{"compound": "amorphous Al2O3 between Mo(110) electrodes with 6.2 more O per nm²", "system": "La on Mo's site (0.6 Å outside the electrode's outer plane; nearest its centre are La at 0.0 Å, O at 2.3 Å and O at 2.4 Å) in a stack", "method": "PBEsol on r2SCAN geometries", "remark": "atoms' shifts narrowly missed their lab check; one small model of the interface; the stack has a lower, rebuilt form", "initial-state Mo 3d binding-energy shift caused by the defect (one atom 3.1 Å from the defect's centre) [eV]": -0.15, "initial-state Al 2p binding-energy shift caused by the defect (one atom 3.2 Å from the defect's centre) [eV]": 0.02, "initial-state Mo 3d binding-energy shift caused by the defect (mean over 2 atoms 3.2 Å from the defect's centre) [eV]": -0.07, "initial-state O 1s binding-energy shift caused by the defect (one atom 3.3 Å from the defect's centre) [eV]": 0.06, "initial-state Mo 3d binding-energy shift caused by the defect (one atom 3.3 Å from the defect's centre) [eV]": -0.06, "initial-state Al 2p binding-energy shift caused by the defect (one atom 3.4 Å from the defect's centre) [eV]": 0.01}